## Sn4SSeTe2 in Pm, no. 6, +1.6% biaxial strain in the (001) plane
GLLB-SC results
theoretical direct band gap: 1.328 eV